Calculated properties

Within hybrid DFT (HSE06), CsSc(SeO₄)₂ [P3̄m1] is found to have a calculated direct band gap of 6.05 eV and a mass density of 3.31 g cm⁻³. Experimentally, LiClO4 (orthorhombic, Pnma) has a density of 2.428 g/cm³. Within DFT (r2SCAN), LiClO₄ (lithium perchlorate) [F4̄3m] is found to have a mass density of 1.51 g cm⁻³, an energy relative to competing phases of 103 meV per atom and a cohesive energy of the solid of 2.98 eV atom⁻¹. HfTaRh₄B₄ [P1] was studied in DFT (r2SCAN), where its formation energy from the elements equals -0.72 eV atom⁻¹. Gd₃FeAl₅ [C2/m] was studied in DFT (r2SCAN), where its formation energy from the elements equals -0.46 eV atom⁻¹. Cs2LiAsO4 [Cmc21] was studied in DFT (PBE), where its mass density equals 4.32 g cm⁻³, its energy relative to competing phases equals -7 meV per atom and its cohesive energy of the solid equals 4.08 eV atom⁻¹. Within r2SCAN+U, MnCrO4 [P2/c] is found to have a mass density of 5.10 g cm⁻³ and an electronic density of states at the Fermi level N(EF) of 0.095 per eV per atom. Within PBE+D3, AsCl₇ [R3m] is found to have a formation energy from the elements of -0.42 eV atom⁻¹. LuAgF₄ [P4/nbm] was studied in hybrid DFT (HSE06), where its calculated energy gap equals 4.64 eV.